Within HSE06 on r2SCAN geometries, a Ga atom (bonded to 4 O; 3.60 Å from the defect) at an O vacancy holding one H (charge -1; as H on metal; the missing O was bonded to 2 In and 2 Ga; nearest metals Ga at 1.8 Å, Ga at 2.3 Å, In at 2.5 Å, Zn at 3.4 Å and In at 3.5 Å) in a-InGaZnO4 model prepared by cooling at 270 K/ps (remark: such values missed their lab check; a learned potential made the glass; the structure isn't a minimum in HSE06; it may ionize in a larger cell; metals trap two of the electrons, and in HSE06 such forms are almost never as stable as charge +1; includes a lasting rearrangement of the glass) is found to have a NQCC C_Q for Ga-71 of 13.3 MHz.
A Ga atom (bonded to 5 O; to 4 O without the defect; 3.79 Å from the defect) at an O vacancy holding one H (charge -1; as H on metal; the missing O was bonded to 1 In and 2 Ga; nearest metals In at 1.5 Å, Ga at 1.7 Å, Ga at 2.7 Å, Ga at 3.5 Å and In at 3.7 Å) in amorphous InGaO_x (In/Ga = 1/1) was studied in LAK on r2SCAN geometries (remark: such values missed their lab check; a learned potential made the glass; metals trap two of the electrons, and in HSE06 such forms are almost never as stable as charge +1), where its NQCC C_Q for Ga-71 equals -10.0 MHz.
A Ga atom (bonded to 5 O; 3.76 Å from the defect) at interstitial H (charge -1; as H on metal; nearest metals Ga at 1.6 Å, Ga at 2.5 Å, Ga at 2.6 Å, Ga at 2.8 Å and Ga at 3.7 Å) in Ga2O3 in the amorphous phase was studied in r2SCAN meta-GGA (remark: such values missed their lab check; a learned potential made the glass; usually not the lowest form at this charge; includes a lasting rearrangement of the glass), where its NQCC C_Q for Ga-71 equals 8.4 MHz and its quadrupole asymmetry parameter η equals 0.59.